LDA run on Sc₂SbTe (space group P4/mmm, No. 123), (110) facet, 14.5 Å film (remark: doubtful: it includes the strain energy of another functional's geometry) finished: surface energy σ = 0.65 J/m^2
EAM (force field) run on intermetallic CoNi₂Cu₅ (space group R3m, No. 160), (11-20) facet, 6.2 Å film finished: surface energy σ = 1.86 J/m^2